Calculated properties

Task: estimate the DFT-PBEsol result for the [1-10] symmetric tilt grain boundary with (114) boundary plane in C11b MoSi2 (remark: not checked against measurements).
Answer: ideal work of separation 3.89 J m⁻²

Task: estimate the DFT-HSE06 result for the Σ59 (553)[1-10] symmetric tilt grain boundary in diamond-cubic C (remark: not checked against measurements; the work of separation may be too high; may not be converged; the cut leaves faces that lie above the crystal's plain ones).
Answer: ideal work of separation 7.74 J m⁻²

Q: What does RPBE give for the fcc copper (111) junction containing 3 carbon atoms per square nanometre at the interface (written bottom/top, close-packed rows ∥, the two leads aligned with each other) (remark: the same calculation in r2SCAN missed its lab check; an idealized interface)?
A: The work of separation W_sep at the weakest plane is 1.94 J m⁻².

Q: What does DFT-r2SCAN give for the Σ9 (111)/(-1-15)[1-10] asymmetric tilt grain boundary in fcc Au (remark: not checked against measurements; the work of separation may be too high; may depend on the cell's size)?
A: The ideal work of separation is 1.66 J m⁻².

Task: estimate the DFT-r2SCAN result for the (301)[010] symmetric tilt grain boundary in θ-CuAl2 (remark: not checked against measurements).
Answer: ideal work of separation 2.32 J m⁻²

Q: What does DFT-r2SCAN give for the Σ35 (513)[11-2] symmetric tilt grain boundary in bcc Ta (remark: not checked against measurements; may depend on the cell's size)?
A: The ideal work of separation is 4.07 J m⁻².

Q: What does RPBE give for the fcc rhodium (111) junction containing 14.2 oxygen atoms per square nanometre at the interface (bottom-up stacking order, aligned close-packed rows, the two electrodes twinned with respect to each other) (remark: the same calculation in r2SCAN missed its lab check; an idealized interface; a lower structure may exist)?
A: The work of separation W_sep at the weakest plane is 0.29 J m⁻².

Q: What does DFT-r2SCAN give for the Σ3 (110) twist grain boundary in L12 Al3Sc (remark: not checked against measurements; the cut leaves faces that lie above the crystal's plain ones)?
A: The ideal work of separation is 2.20 J m⁻².

Task: estimate the DFT-PBEsol result for the Σ61 (11 1 0)[001] symmetric tilt grain boundary in bcc W (remark: not checked against measurements).
Answer: ideal work of separation 6.92 J m⁻²

Q: What does RPBE give for the Σ59 [11-2](7-13) STGB in FCC Ir (remark: not checked against measurements)?
A: The ideal work of separation is 3.80 J m⁻².

Q: What does RPBE give for the (21-32) twin boundary in hcp Ti (remark: not checked against measurements; may depend on the cell's size)?
A: The ideal work of separation is 3.05 J m⁻².

Q: What does DFT-HSE06 give for the (-111) twin boundary in m-ZrO2 (remark: not checked against measurements; may depend on the cell's size)?
A: The ideal work of separation is 1.21 J m⁻².

Task: estimate the DFT-PBEsol result for the (33-64) symmetric tilt boundary about the [1-100] axis in hexagonal close-packed Ru (remark: not checked against measurements; a lower structure may exist; may depend on the cell's size).
Answer: ideal work of separation 5.51 J m⁻²

Task: estimate the RPBE result for the Σ41 (540)[001] symmetric tilt grain boundary in CsCl-type IrAl (remark: not checked against measurements; a lower structure may exist; may depend on the cell's size).
Answer: ideal work of separation 2.45 J m⁻²

Task: estimate the DFT-r2SCAN result for the Σ13 (431)[-111] symmetric tilt grain boundary in fluorite NiSi2 (remark: not checked against measurements).
Answer: ideal work of separation 1.72 J m⁻²

Q: What does DFT-PBEsol give for the (11-21)-twin boundary in WC-prototype MoP (remark: not checked against measurements)?
A: The ideal work of separation is 4.41 J m⁻².